First-principles data

| crystal | symmetry | system | theory | remark | result | observed |
|---|---|---|---|---|---|---|
| YHfN2 | R-3m | (11-20) surface, 4.9 Å film | DFT-HSE06 | - | density of states within about 0.2 eV of the Fermi level 0.417 states/eV per atom | - |
| Co4Pt5Ni | P4/mmm | - | EAM (force field) | - | bulk modulus 231 GPa | - |
| trigonal V4CP2N | P-3m1 | - | mBEEF | - | density of states within about 0.4 eV of the Fermi level 0.594 states/eV per atom | - |
| monoclinic Y4CoCuS2 | Pm | - | DFT-HSE06 | - | calculated band gap 0.0 eV | - |
| tetragonal BaNbRhAs2 | I-4m2 | (1 0 0) slab, slab thickness = 12.2 Å | WC | - | work function 3.5 eV | - |
| monoclinic ScCoTiSi2 | C2/m | - | DFT-r2SCAN | - | lattice constant a 9.520 Å; lattice constant b 3.885 Å; lattice constant c 9.179 Å | - |
| hexagonal KLiS | P63/mmc | (11-20) slab, slab thickness = 6.2 Å | DFT (LDA) | doubtful: it includes the strain energy of another functional's geometry | surface energy 0.6 J/m2 | - |
| cubic Fr2NbBr6 | Fm-3m | (1 1 0) slab, slab thickness = 11.4 Å | HISS | - | work function 4.7 eV | - |
| tetragonal MoMnFeAl | P4mm | Cu(Mn), site fraction 1/8 | MACE-MPA-0 (machine-learned potential) | - | substitution energy 0.5 eV | - |
| tetragonal ZnSe | P42/mnm | (1 0 1) slab, slab thickness = 10.4 Å | DFT-PBEsol | - | ionization energy 5.8 eV | ZnSe (F-43m): ionisation energy 6.82 eV (vacuum-cleaved surface) |
| trigonal NaPdO6I | P312 | (11-20) slab, slab thickness = 5.1 Å | WC | doubtful: it includes the strain energy of another functional's geometry | surface energy 1.3 J/m2 | - |
| monoclinic NiFe2Se4 | C2/m | (0 0 1) slab, slab thickness = 15.6 Å | DFT-r2SCAN | doubtful: it includes the strain energy of another functional's geometry | surface energy 0.8 J/m2 | - |
| triclinic Pd2BiO4 | P-1 | Pt(Pd) (site 3 of 4), site fraction 1/8 | r²SCAN+SOC | - | density of states within about 0.4 eV of the Fermi level 0.241 states/eV per atom | - |
| tetragonal YSc4Pd5 | P4/mmm | Pt(Pd) (site 2 of 3), site fraction 1/20 | DFT-r2SCAN | - | substitution energy -0.9 eV | - |
| A-type Gd2O3 | - | (11-20) slab, slab thickness = 7.4 Å | DFT-HSE06 | - | calculated band gap 3.7 eV | bulk Gd2O3 (Ia-3): band gap 5.6 eV |
| hexagonal FeZn2Al6 | P-62m | Zn(Al)^× (13-fold site), calculated in a cell of 27 atoms | DFT (LDA) | - | density of states within about 0.4 eV of the Fermi level 0.443 states/eV per atom | - |
| tetragonal La2Pd4GeAs3 | P-4m2 | As(i)^×, 30-atom cell, μ_i = μ_i(pure element) | DFT-HSE06 | doubtful: it includes the strain energy of another functional's geometry | defect formation energy 2.2 eV | - |
| rhombohedral Hf2Zr2WC5 | R3m | - | HISS | - | density of states within about 0.4 eV of the Fermi level 0.147 states/eV per atom | - |
| Tl4InBr5 | I4/m | (100) surface, 20.7 Å film | DFT-HSE06 | - | surface energy 0.1 J/m2 | - |
| hexagonal W2MoCrN4 | P-6m2 | V(W)^×, 32-atom cell, μ_i = μ_i(pure element) | r²SCAN+SOC | - | defect formation energy -0.6 eV | - |
| rhombohedral Ca2Rh3Al | R-3m | Zn(Al), site fraction 1/4 | DFT-HSE06 | - | density of states within about 0.4 eV of the Fermi level 0.394 states/eV per atom | - |
| HfPd2In | P4/mmm | (110) surface, 7.1 Å film | PET-MAD-S 1.6 (machine-learned potential) | - | surface energy 1.3 J/m2 | - |
| orthorhombic Zr2Co2Al | Immm | - | DFT-PBEsol | without LO-TO splitting | top optical phonon 372 cm-1 | - |
| ScZr2Fe | Pnma | (001) surface, 8.5 Å film | DFT-HSE06 | doubtful: it includes the strain energy of another functional's geometry | surface energy 1.7 J/m2 | - |
| V7Co6 | R-3m | - | MACE-MPA-0 (machine-learned potential) | - | lowest optical phonon at the zone centre (negative if imaginary) 82.25 cm⁻¹ | - |
| monoclinic ScIrO4 | P21/c | (0 1 0) slab, slab thickness = 7.6 Å | MS-PBEl | - | calculated band gap 0.0 eV | - |
| orthorhombic InAl2As3 | Pmn21 | (1 0 0) slab, slab thickness = 4.1 Å | DFT-HSE06 | - | calculated band gap 2.5 eV | - |
| Sr2Pd2Ag | P4/mbm | (100) surface, 18.5 Å film | r²SCAN+SOC | doubtful: it includes the strain energy of another functional's geometry | surface energy 0.8 J/m2 | - |
| cubic NbMo3 | Fm-3m | (1 1 0) slab, slab thickness = 4.5 Å | DFT-HSE06 | - | density of states within about 0.2 eV of the Fermi level 0.744 states/eV per atom | - |
| tetragonal SrVCoP2 | I-4m2 | (1 0 0) slab, slab thickness = 5.7 Å | WC | - | work function 3.0 eV | - |
| trigonal NiAuSnSb | P3m1 | (11-20) slab, slab thickness = 6.2 Å | optB86b-vdW | - | work function 4.8 eV | - |
| MoN | P63/mmc | neutral N vacancy, 32-atom cell | DFT-r2SCAN | - | mean outward shift of the defect site's first shell of neighbours -0.013 Å; largest shift of a host atom 0.058 Å | - |